Simulation summary

According to r2SCAN with the RPA's correction, the v_Pd⁰ defect in PrPd₃Be₂ (space group No. 191) has a palladium vacancy energy E_vac with the random-phase approximation (RPA) correction of 2.87 eV.

According to DFT-r2SCAN, RbScO2 (space group I-42d) has a magnetic moment of 0.00 μ_B/atom.

According to vdW-DF-cx, 3R-tantalum disulfide has a magnetic moment of 0.00 μ_B/atom.

According to DFT-r2SCAN, TiV₄MnRu₂ (space group No. 123) (remark: the magnetic order is undecided) has a magnetic moment of 0.00 μ_B/atom.

At the DFT-r2SCAN level, Fe3Al (space group Fm-3m) shows an atomic volume of 12.1 Å³/atom.

At the r2SCAN+rVV10 level, K₂SrAl₄Si₄ (space group No. 139) shows a ρ of 2.58 g/cm3, an energy above the convex hull of competing phases of 33 meV per atom, an E_coh of 3.68 eV atom⁻¹ and a Fermi-level density of states of 0.22 per eV per atom.

According to DFT-HSE06, NaScSiO4 (space group Pnma) has a calculated direct band gap of 6.45 eV, a ρ of 3.25 g/cm3 and an energy above the convex hull of competing phases of -8 meV per atom.

At the DFT-r2SCAN level, the (102) surface of Cu2GaAlTe4 (space group I-4) shows a surface energy γ of 0.43 J m-2.